Relaxed structures from a DFT study of interstitial Ti at the perfect screw dislocation in Ge (Fd-3m)

They can include metastable forms and reference structures, such as a clean host or a free molecule. Learned potentials proposed many of the starting structures, and made any amorphous part.

The defect in the dipole's cell (Ge576Ti, charge +2, net moment 2 μB), relaxed in r2SCAN:
577
Lattice="21.2816 -19.7002 2.0054 20.7081 19.7002 -2.014 0 0 16.0607" pbc="T T T"
Ge 30.162 10.261 -0.999
Ge 27.83 9.486 -0.768
Ge 13.867 6.902 -0.659
Ge 13.871 9.36 -0.725
Ge 25.514 6.193 -0.554
Ge 16.188 10.203 -0.584
Ge 23.172 10.287 -0.565
Ge 16.189 12.664 -0.552
Ge 25.484 13.592 -0.605
Ge 18.552 6.138 -0.488
Ge 20.865 6.983 -0.476
Ge 20.855 9.443 -0.522
Ge 23.165 12.748 -0.514
Ge 18.503 13.505 -0.474
Ge 18.585 3.681 -0.341
Ge 18.481 15.963 -0.338
Ge 20.786 16.819 -0.315
Ge 20.724 19.274 -0.057
Ge 16.448 0.382 -0.031
Ge 40.82 0.4 0.001
Ge 14.19 -0.47 0.05
Ge 5.841 0.472 0.084
Ge 30.067 0.536 0.301
Ge 25.748 -3.665 0.411
Ge 14.116 -2.933 0.375
Ge 5.717 2.92 0.373
Ge 36.081 3.571 0.384
Ge 28.069 -2.823 0.557
Ge 33.754 2.589 0.555
Ge 8.049 3.671 0.63
Ge 11.824 -6.287 0.747
Ge 11.836 -3.867 0.67
Ti 33.705 5.219 0.661
Ge 8.048 6.149 0.733
Ge 30.46 -6.974 0.87
Ge 31.298 7.011 0.873
Ge 10.36 9.418 1.01
Ge 31.357 9.467 0.964
Ge 9.471 -6.977 1.086
Ge 10.362 6.951 1.091
Ge 32.776 -6.176 1.228
Ge 28.968 6.268 1.237
Ge 12.697 10.19 1.236
Ge 32.771 -3.695 1.334
Ge 28.967 3.851 1.293
Ge 26.669 10.295 1.29
Ge 26.671 12.763 1.35
Ge 7.063 -2.772 1.44
Ge 12.753 2.8 1.405
Ge 15.05 6.107 1.398
Ge 17.361 9.401 1.441
Ge 24.344 9.473 1.425
Ge 15.012 13.478 1.441
Ge 22.035 6.167 1.54
Ge 17.369 6.942 1.493
Ge 24.348 7.014 1.462
Ge 19.677 10.243 1.484
Ge 19.669 12.701 1.528
Ge 21.981 13.546 1.519
Ge 4.749 -3.64 1.563
Ge 35.107 -2.955 1.583
Ge 26.691 2.913 1.592
Ge 15.071 3.645 1.551
Ge 10.754 -0.564 1.674
Ge 19.758 2.857 1.703
Ge 22.063 3.708 1.68
Ge 21.951 16.002 1.663
Ge 34.999 -0.501 1.896
Ge 26.629 0.449 1.914
Ge 17.54 -0.451 2.037
Ge 24.37 -0.401 1.996
Ge 2.296 0.438 1.986
Ge 12.971 0.372 1.965
Ge 19.841 0.404 1.984
Ge 37.314 0.37 1.977
Ge 6.975 -0.338 2.116
Ge 20.05 -16.846 2.273
Ge 22.354 -15.985 2.297
Ge 22.234 -3.698 2.304
Ge 17.596 -2.907 2.279
Ge 24.54 -2.846 2.349
Ge 22.328 -13.528 2.434
Ge 19.956 -6.995 2.441
Ge 15.288 -3.747 2.385
Ge 37.264 2.823 2.363
Ge 4.549 3.74 2.387
Ge 17.741 -12.743 2.473
Ge 24.642 -12.684 2.511
Ge 17.65 -10.279 2.531
Ge 24.636 -10.224 2.545
Ge 19.977 -9.456 2.485
Ge 15.304 -6.204 2.525
Ge 22.272 -6.156 2.451
Ge 15.41 -13.548 2.568
Ge 26.955 -6.923 2.621
Ge 10.624 -2.888 2.616
Ge 12.983 -9.477 2.733
Ge 26.953 -9.381 2.687
Ge 12.989 -7.027 2.742
Ge 29.307 -3.657 2.694
Ge 32.523 3.608 2.694
Ge 29.294 -6.131 2.815
Ge 9.201 3.008 2.764
Ge 30.096 0.594 2.945
Ge 32.524 6.182 2.861
Ge 9.104 0.599 3.049
Ge 30.161 10.281 3.029
Ge 33.98 -7.057 3.234
Ge 8.295 -6.124 3.165
Ge 30.161 3.01 3.223
Ge 11.55 6.114 3.17
Ge 8.314 -3.65 3.284
Ge 11.553 3.643 3.316
Ge 27.824 7.027 3.303
Ge 13.864 9.397 3.297
Ge 27.834 9.486 3.278
Ge 31.616 -2.896 3.361
Ge 13.873 6.931 3.363
Ge 16.189 10.213 3.431
Ge 23.168 10.279 3.448
Ge 25.481 13.579 3.398
Ge 18.544 6.13 3.525
Ge 25.507 6.199 3.468
Ge 20.858 6.976 3.535
Ge 20.851 9.435 3.49
Ge 16.181 12.672 3.463
Ge 23.163 12.738 3.497
Ge 18.495 13.515 3.542
Ge 36.287 -3.762 3.591
Ge 3.546 -2.838 3.632
Ge 16.262 2.819 3.618
Ge 25.532 3.742 3.596
Ge 38.592 -2.915 3.69
Ge 23.229 2.891 3.71
Ge 18.574 3.671 3.67
Ge 18.473 15.975 3.681
Ge 20.779 16.824 3.706
Ge 38.543 -0.456 3.936
Ge 27.962 -0.345 3.868
Ge 3.382 -0.394 3.984
Ge 21.002 -0.42 4.023
Ge 16.309 0.373 3.99
Ge 23.285 0.438 3.992
Ge 33.957 0.366 4.019
Ge 40.844 0.398 3.987
Ge 20.699 19.277 3.987
Ge 13.99 -0.486 4.1
Ge 5.638 0.459 4.066
Ge 23.527 -16.81 4.276
Ge 18.874 -16.032 4.316
Ge 18.765 -3.725 4.305
Ge 21.071 -2.875 4.281
Ge 31.745 -0.574 4.312
Ge 18.795 -6.183 4.443
Ge 25.74 -3.642 4.423
Ge 14.113 -2.933 4.39
Ge 5.715 2.922 4.391
Ge 36.07 3.641 4.431
Ge 18.851 -13.575 4.484
Ge 25.812 -13.504 4.521
Ge 21.166 -12.717 4.454
Ge 21.146 -10.256 4.498
Ge 23.466 -9.415 4.537
Ge 16.479 -7.013 4.521
Ge 23.454 -6.953 4.485
Ge 28.058 -2.78 4.541
Ge 16.491 -9.473 4.562
Ge 25.775 -6.109 4.582
Ge 11.78 -3.679 4.646
Ge 33.755 2.796 4.599
Ge 14.195 -12.722 4.688
Ge 28.132 -12.688 4.696
Ge 14.162 -10.274 4.7
Ge 28.13 -10.231 4.71
Ge 7.994 3.86 4.686
Ge 11.779 -6.158 4.753
Ge 8.003 6.279 4.763
Ge 30.466 -6.989 4.892
Ge 30.459 -9.45 4.965
Ge 31.314 6.978 4.952
Ge 10.365 9.426 5.026
Ge 31.354 9.447 4.968
Ge 9.462 -6.953 5.116
Ge 10.358 6.966 5.1
Ge 32.82 -6.302 5.226
Ge 32.829 -3.882 5.304
Ge 29.007 6.147 5.26
Ge 12.693 10.208 5.281
Ge 26.651 10.319 5.305
Ge 7.074 -2.815 5.421
Ge 29.025 3.671 5.367
Ge 15.049 6.09 5.411
Ge 24.338 9.473 5.442
Ge 26.654 12.775 5.37
Ge 12.764 2.761 5.452
Ge 17.368 6.936 5.508
Ge 24.338 7.014 5.48
Ge 17.362 9.398 5.453
Ge 19.68 10.242 5.497
Ge 19.673 12.702 5.538
Ge 15.014 13.48 5.467
Ge 21.989 13.549 5.53
Ge 4.756 -3.661 5.564
Ge 35.108 -2.947 5.595
Ge 26.695 2.916 5.611
Ge 15.08 3.624 5.571
Ge 22.026 6.171 5.554
Ge 9.073 0.552 5.689
Ge 19.75 2.859 5.714
Ge 22.055 3.713 5.692
Ge 21.963 16.008 5.672
Ge 35.194 -0.484 5.923
Ge 26.825 0.468 5.897
Ge 17.534 -0.454 6.002
Ge 6.858 -0.387 5.979
Ge 24.506 -0.392 6.005
Ge 19.817 0.404 5.971
Ge 37.449 0.371 6.004
Ge 12.854 0.328 6.129
Ge 2.291 0.435 6.055
Ge 20.053 -16.85 6.285
Ge 22.358 -15.995 6.305
Ge 22.246 -3.688 6.324
Ge 17.588 -2.907 6.286
Ge 22.336 -13.536 6.45
Ge 15.283 -3.752 6.404
Ge 24.558 -2.838 6.375
Ge 37.288 2.815 6.359
Ge 4.544 3.74 6.4
Ge 17.668 -12.746 6.504
Ge 24.649 -12.691 6.526
Ge 19.976 -9.449 6.505
Ge 19.963 -6.99 6.461
Ge 15.303 -6.21 6.535
Ge 22.279 -6.147 6.469
Ge 15.356 -13.605 6.629
Ge 17.657 -10.287 6.553
Ge 24.636 -10.233 6.56
Ge 26.95 -6.952 6.629
Ge 9.203 2.875 6.631
Ge 12.978 -9.475 6.737
Ge 26.961 -9.418 6.694
Ge 12.978 -7.016 6.712
Ge 29.268 -3.665 6.677
Ge 32.497 3.633 6.727
Ge 29.273 -6.136 6.821
Ge 10.626 -3.018 6.78
Ge 32.536 6.105 6.846
Ge 31.719 -0.622 6.95
Ge 30.163 10.26 7.04
Ge 10.726 -0.609 7.063
Ge 8.273 -6.119 7.194
Ge 31.62 -3.033 7.228
Ge 11.529 6.108 7.178
Ge 33.976 -7.035 7.299
Ge 8.274 -3.651 7.335
Ge 11.513 3.635 7.299
Ge 27.816 7.037 7.269
Ge 13.872 9.36 7.305
Ge 27.83 9.486 7.263
Ge 30.188 2.868 7.385
Ge 13.867 6.902 7.371
Ge 16.188 10.202 7.444
Ge 25.484 13.592 7.426
Ge 18.55 6.139 7.543
Ge 25.508 6.194 7.476
Ge 20.854 9.443 7.508
Ge 23.171 10.288 7.466
Ge 16.19 12.661 7.475
Ge 23.164 12.749 7.517
Ge 36.281 -3.763 7.599
Ge 3.567 -2.841 7.636
Ge 16.281 2.827 7.645
Ge 25.527 3.738 7.616
Ge 20.863 6.984 7.554
Ge 18.502 13.504 7.556
Ge 38.584 -2.915 7.717
Ge 23.221 2.891 7.717
Ge 18.586 3.681 7.69
Ge 18.481 15.962 7.69
Ge 20.785 16.819 7.715
Ge 33.851 0.313 7.87
Ge 38.538 -0.463 8
Ge 3.523 -0.393 8.006
Ge 20.978 -0.421 8.011
Ge 27.845 -0.393 8.028
Ge 16.448 0.381 7.999
Ge 23.278 0.435 7.958
Ge 40.818 0.402 8.031
Ge 20.724 19.273 7.97
Ge 14.19 -0.47 8.081
Ge 5.841 0.471 8.114
Ge 23.519 -16.808 8.301
Ge 18.881 -16.022 8.327
Ge 18.756 -3.723 8.316
Ge 21.062 -2.874 8.291
Ge 30.062 0.542 8.317
Ge 25.748 -3.666 8.442
Ge 14.116 -2.933 8.407
Ge 5.717 2.919 8.403
Ge 36.077 3.623 8.422
Ge 18.852 -13.565 8.476
Ge 25.815 -13.503 8.546
Ge 21.163 -12.717 8.463
Ge 21.149 -10.26 8.509
Ge 16.469 -7.022 8.538
Ge 23.453 -6.96 8.5
Ge 18.785 -6.182 8.456
Ge 16.478 -9.48 8.575
Ge 23.465 -9.419 8.551
Ge 25.773 -6.127 8.594
Ge 28.066 -2.821 8.586
Ge 33.769 2.744 8.555
Ge 14.152 -12.764 8.659
Ge 14.152 -10.297 8.713
Ge 11.836 -3.867 8.703
Ge 8.049 3.67 8.66
Ge 28.127 -12.666 8.763
Ge 28.127 -10.213 8.756
Ge 11.824 -6.286 8.785
Ge 8.047 6.149 8.763
Ge 30.461 -6.975 8.9
Ge 31.34 6.977 8.905
Ge 30.463 -9.442 8.981
Ge 10.36 9.417 9.04
Ge 31.36 9.438 8.987
Ge 9.471 -6.977 9.118
Ge 10.361 6.95 9.121
Ge 32.776 -6.177 9.257
Ge 28.978 3.856 9.329
Ge 28.99 6.275 9.252
Ge 12.696 10.188 9.266
Ge 26.67 10.294 9.322
Ge 32.776 -3.699 9.357
Ge 12.753 2.8 9.435
Ge 15.05 6.107 9.429
Ge 26.671 12.762 9.381
Ge 7.062 -2.773 9.472
Ge 17.369 6.942 9.524
Ge 24.345 7.014 9.492
Ge 17.361 9.401 9.471
Ge 24.344 9.473 9.456
Ge 19.677 10.242 9.515
Ge 15.014 13.47 9.47
Ge 21.981 13.545 9.549
Ge 4.749 -3.64 9.594
Ge 35.108 -2.95 9.613
Ge 26.701 2.916 9.622
Ge 15.071 3.645 9.582
Ge 22.033 6.167 9.571
Ge 19.669 12.7 9.559
Ge 10.754 -0.563 9.705
Ge 19.759 2.858 9.734
Ge 22.064 3.708 9.712
Ge 21.951 16.002 9.693
Ge 34.992 -0.5 9.895
Ge 26.628 0.452 9.943
Ge 24.37 -0.4 10.026
Ge 2.296 0.437 10.017
Ge 12.971 0.372 9.996
Ge 19.841 0.404 10.015
Ge 37.308 0.366 10.008
Ge 17.54 -0.451 10.068
Ge 6.975 -0.338 10.147
Ge 20.049 -16.844 10.301
Ge 22.352 -15.985 10.326
Ge 22.235 -3.698 10.335
Ge 17.596 -2.908 10.31
Ge 15.288 -3.75 10.416
Ge 24.54 -2.846 10.378
Ge 37.271 2.815 10.367
Ge 4.548 3.739 10.418
Ge 22.329 -13.527 10.462
Ge 17.666 -12.761 10.505
Ge 24.642 -12.685 10.54
Ge 19.971 -9.457 10.515
Ge 19.957 -6.998 10.471
Ge 22.271 -6.156 10.481
Ge 15.349 -13.609 10.601
Ge 17.655 -10.3 10.56
Ge 24.636 -10.225 10.575
Ge 15.302 -6.206 10.556
Ge 10.624 -2.887 10.649
Ge 26.953 -9.382 10.716
Ge 26.954 -6.924 10.651
Ge 29.305 -3.66 10.721
Ge 32.542 3.625 10.691
Ge 12.984 -9.489 10.769
Ge 12.99 -7.038 10.775
Ge 29.293 -6.133 10.843
Ge 9.201 3.008 10.794
Ge 32.563 6.093 10.802
Ge 30.089 0.586 10.954
Ge 30.167 10.273 11.048
Ge 9.103 0.599 11.079
Ge 8.295 -6.126 11.197
Ge 30.193 2.994 11.243
Ge 11.549 6.114 11.201
Ge 33.981 -7.059 11.262
Ge 8.314 -3.651 11.316
Ge 11.553 3.643 11.346
Ge 27.827 7.023 11.317
Ge 13.864 9.396 11.328
Ge 27.839 9.483 11.308
Ge 31.617 -2.908 11.383
Ge 13.872 6.931 11.394
Ge 25.48 13.579 11.428
Ge 25.51 6.198 11.495
Ge 20.851 9.435 11.521
Ge 16.189 10.211 11.463
Ge 23.168 10.278 11.479
Ge 16.182 12.669 11.493
Ge 23.163 12.738 11.528
Ge 36.29 -3.774 11.607
Ge 16.262 2.819 11.649
Ge 25.538 3.741 11.625
Ge 18.544 6.13 11.556
Ge 20.859 6.976 11.567
Ge 18.496 13.512 11.574
Ge 38.593 -2.921 11.72
Ge 3.545 -2.838 11.662
Ge 23.233 2.891 11.742
Ge 18.574 3.671 11.701
Ge 18.474 15.971 11.711
Ge 20.778 16.823 11.737
Ge 27.963 -0.35 11.893
Ge 38.545 -0.462 11.955
Ge 3.381 -0.394 12.014
Ge 16.309 0.373 12.021
Ge 23.286 0.437 12.023
Ge 33.965 0.351 12.029
Ge 40.844 0.396 12.015
Ge 20.7 19.277 12.016
Ge 13.989 -0.487 12.131
Ge 21.003 -0.421 12.053
Ge 5.638 0.459 12.097
Ge 23.526 -16.81 12.305
Ge 18.873 -16.029 12.343
Ge 18.764 -3.728 12.335
Ge 21.07 -2.876 12.31
Ge 31.747 -0.583 12.31
Ge 14.113 -2.935 12.42
Ge 5.715 2.922 12.422
Ge 36.083 3.638 12.435
Ge 18.85 -13.569 12.483
Ge 21.162 -12.718 12.479
Ge 21.146 -10.258 12.524
Ge 16.478 -7.023 12.55
Ge 23.454 -6.954 12.514
Ge 18.793 -6.186 12.471
Ge 25.739 -3.644 12.452
Ge 25.811 -13.504 12.55
Ge 14.174 -12.779 12.65
Ge 16.485 -9.482 12.581
Ge 23.465 -9.416 12.567
Ge 25.774 -6.111 12.611
Ge 28.056 -2.784 12.568
Ge 33.773 2.784 12.59
Ge 28.131 -12.689 12.726
Ge 14.17 -10.324 12.721
Ge 28.129 -10.232 12.74
Ge 11.78 -3.682 12.677
Ge 7.993 3.86 12.716
Ge 11.78 -6.162 12.78
Ge 8.002 6.279 12.794
Ge 31.292 6.971 12.812
Ge 30.464 -6.991 12.921
Ge 30.458 -9.452 12.995
Ge 31.357 9.44 12.997
Ge 9.465 -6.96 13.145
Ge 10.357 6.966 13.131
Ge 10.364 9.426 13.057
Ge 32.82 -6.308 13.256
Ge 32.826 -3.888 13.331
Ge 29.005 6.139 13.28
Ge 12.693 10.207 13.312
Ge 26.653 10.318 13.333
Ge 29.039 3.662 13.374
Ge 15.049 6.09 13.441
Ge 26.655 12.774 13.4
Ge 7.074 -2.815 13.451
Ge 12.764 2.761 13.482
Ge 17.368 6.936 13.539
Ge 24.344 7.014 13.509
Ge 17.362 9.398 13.485
Ge 24.339 9.473 13.473
Ge 19.68 10.241 13.528
Ge 15.015 13.476 13.499
Ge 4.756 -3.661 13.595
Ge 35.113 -2.974 13.615
Ge 26.704 2.914 13.641
Ge 15.08 3.623 13.601
Ge 22.03 6.171 13.585
Ge 19.673 12.701 13.569
Ge 21.989 13.548 13.56
Ge 9.072 0.552 13.72
Ge 19.75 2.859 13.744
Ge 22.055 3.713 13.721
Ge 21.963 16.008 13.703
Ge 35.21 -0.513 13.913
Ge 26.829 0.466 13.923
Ge 17.534 -0.455 14.033
Ge 6.858 -0.387 14.01
Ge 24.509 -0.392 14.035
Ge 19.817 0.403 14.002
Ge 37.456 0.361 14.03
Ge 2.291 0.435 14.086
Ge 12.854 0.327 14.16
Ge 20.055 -16.852 14.307
Ge 22.359 -15.996 14.337
Ge 17.587 -2.909 14.315
Ge 15.282 -3.755 14.434
Ge 22.246 -3.688 14.354
Ge 24.559 -2.838 14.405
Ge 37.29 2.81 14.36
Ge 4.544 3.74 14.431
Ge 22.336 -13.536 14.473
Ge 17.68 -12.746 14.512
Ge 19.977 -9.448 14.532
Ge 19.963 -6.989 14.489
Ge 22.28 -6.147 14.498
Ge 15.373 -13.606 14.599
Ge 24.649 -12.692 14.556
Ge 17.659 -10.287 14.572
Ge 24.635 -10.233 14.589
Ge 15.302 -6.213 14.56
Ge 12.982 -9.488 14.745
Ge 26.96 -9.42 14.724
Ge 12.978 -7.026 14.738
Ge 26.947 -6.954 14.658
Ge 29.261 -3.672 14.705
Ge 9.203 2.875 14.661
Ge 32.503 3.57 14.73
Ge 10.625 -3.017 14.809
Ge 32.467 6.173 14.752
Ge 29.272 -6.142 14.851
Ge 31.677 -0.639 14.943
Ge 10.725 -0.609 15.093
Ge 8.274 -6.121 15.221
Ge 11.529 6.108 15.208
Ge 33.975 -7.036 15.33
Ge 31.615 -3.048 15.257
Ge 11.513 3.635 15.329
Ge 27.825 7.036 15.294
Ge 8.275 -3.652 15.364
Ge 30.177 2.856 15.414
Ge 36.283 -3.766 15.63
Ge 25.528 3.737 15.642
Ge 38.586 -2.918 15.747
Ge 3.567 -2.841 15.667
Ge 16.28 2.827 15.675
Ge 23.222 2.891 15.746
Ge 33.846 0.173 15.871
Ge 38.54 -0.465 16.03
Ge 3.523 -0.393 16.037
Ge 20.978 -0.421 16.041
Ge 23.279 0.435 15.988
Ge 27.846 -0.394 16.058
Ge 23.52 -16.808 16.332
Ge 18.756 -3.721 16.346
Ge 21.063 -2.874 16.321
Ge 18.887 -16.03 16.357
Ge 18.862 -13.574 16.479
Ge 21.171 -12.717 16.491
Ge 21.148 -10.258 16.536
Ge 23.453 -6.959 16.53
Ge 18.786 -6.181 16.485
Ge 25.813 -13.502 16.576
Ge 14.176 -12.744 16.615
Ge 16.484 -9.477 16.594
Ge 23.466 -9.419 16.581
Ge 16.469 -7.018 16.566
Ge 25.774 -6.127 16.625
Ge 14.153 -10.279 16.738
Ge 28.126 -12.666 16.794
Ge 28.126 -10.213 16.786
Ge 30.463 -9.442 17.012
